Computed values

When gaseous C4H3N2 (SMILES [c]1ccnnc1) is calculated with ωB97M-V//ωB97X-D3(BJ) (remark: not checked against measurements; spin-contaminated), the first adiabatic ionization energy is 8.47 eV.